α-Al2O3 (R-3c), interstitial O next to interstitial O | r²SCAN | metastable (0/−1) CTL above the VBM 3.61 eV | metastable (−1/−2) CTL above the VBM 2.84 eV | metastable (−2/−3) CTL above the VBM 4.12 eV
sphalerite ZnTe, phosphorus at the tellurium position complexed with nitrogen at the tellurium position | HSE (remark: the host may rearrange around N_Te–P_Te(+2); a lower state of N_Te–P_Te(+1) may be missing) | metastable (+2/+1) CTL above the VBM 0.58 eV | metastable (+2/+1) CTL below the CBM 1.65 eV
beta-Ga2O3 (C2/m), nitrogen at the oxygen position complexed with beryllium at the gallium position | HSE (remark: Be_Ga–N_O(+1) is lower with its parts further apart) | metastable (+1/0) CTL above the VBM 2.17 eV | metastable (+1/0) CTL below the CBM 2.01 eV
monoclinic HfO2 (P21/c), interstitial lithium complexed with silicon at the hafnium position | r²SCAN | metastable (+1/0) CTL above the VBM 3.89 eV | metastable (0/−1) CTL above the VBM 3.76 eV